Simulation summary

| formula | space group | system | method | remark | result | experiment |
|---|---|---|---|---|---|---|
| SnMoTe4 | P-6m2 | neutral interstitial H atom, supercell size: 24 atoms, reference: pure elements | PET-MAD-S 1.6 (machine-learned potential) | doubtful: it includes the strain energy of another functional's geometry | formation energy 0.87 eV | - |
| Mg3Se2Te | Cc | - | DFT (r2SCAN) | - | volume 28.6 Å³ per atom | - |
| Sr4Ca3 | - | (110) thin film, parent-cubic {110} orientation, thickness of about 10 Å, with replacement of the outermost calcium by yttrium | DFT (r2SCAN) | - | work function 2.68 eV | - |
| Ca2W2N5 | C2/m | (001) surface, 11.4 Å film | PET-OMat-S (machine-learned potential) | - | surface energy 0.60 J/m² | - |
| KAg3CdC6N6 | P312 | - | DFT (r2SCAN) | doubtful: it relaxed to a cell whose proportions differ from the given one's by over 8% | computed widest gap near the Fermi level 2.718 eV; computed gap between filled and empty levels 2.718 eV | - |
| CdTe | Pnma | (001) surface, 11.5 Å thin film | TPSS | - | ionization potential 5.40 eV | CdTe (F-43m): ionisation energy = 5.9 eV (photoemission threshold) |
| Ti3Cu | P4/mmm | neutral Ti vacancy (next to 4 Cu and 8 Ti), 32-atom cell, Cu-rich | DFT (PBEsol) | - | formation energy 2.31 eV | - |
| KHS | Pmc2_1 | Se replacing S (site 2 of 2), 1 out of 8 | DD-RSH-CAM | - | computed widest gap near the Fermi level 6.183 eV; computed gap between filled and empty levels 6.183 eV | - |